| crystal | space group | system | method | remark | surface energy [J/m2] |
|---|---|---|---|---|---|
| V2RhGa (100) | I4/mmm | 8.2 Å thick film | HSEsol | doubtful: it includes the strain energy of another functional's geometry | 2.66 |